Calculated properties

At the CCSD(T)//PBE0-D3(BJ) level, the gas-phase reaction TaCl4(OiPr) → TaCl4 + OiPr (remark: not checked against measurements) shows a bond-breaking enthalpy at 298 K of 415.0 kJ/mol.
According to rev-vdW-DF2, the SiH adlayer on the Si-terminated HfSi(210) surface (b < c < a) (1.07 nm² surface supercell) has a work function Φ at 14.0 nm⁻² of 4.33 eV, an average QTAIM (Bader) charge per adsorbate at 14.0 nm⁻² of -0.22 e, a work function Φ at 15.0 nm⁻² of 4.20 eV and an average QTAIM (Bader) charge per adsorbate at 15.0 nm⁻² of -0.22 e.
At the DD-PBE0 on HSE06 geometries level, Ag on Si's site in diamond cubic Si (Fd-3m) (charge -2, spin 1/2, about C1 symmetry, nucleus: Si with 4 Si at 2.35 to 2.36 Å, 3.84 Å from the atom with the most spin) shows an integrated spin magnetization in the atom's Voronoi volume of 0.023 electrons.
At the DFT-HSE06 level, wurtzite Al0.67Sc0.33N with Y on 12.5% of the cation sites (stress-free, one quasi-random Al26Sc16Y6N48 cell, single domain) (remark: the same calculation in r2SCAN+rVV10 missed its lab check) shows a piezoelectric coefficient d33 of 33.8 pm/V, a piezoelectric coefficient d31 of -12.5 pm/V, a piezoelectric coefficient d15 of -2.3 pm/V and an effective piezoelectric coefficient d33,f of a clamped film along c of 15.74 pm/V.